| Compound | Space group | Case | Functional | Remark | Result |
|---|---|---|---|---|---|
| gray antimony (Sb) | - | relaxed from R-3m | r2SCAN+SOC | doubtful: it includes the strain energy of another functional's geometry | energy difference ΔE with respect to the Pm-3m phase -37.33 meV/atom |
| Ag₂PbPBr | Cmmm, orthorhombic | - | DFT-LDA | - | E_form 0.0 eV atom⁻¹ |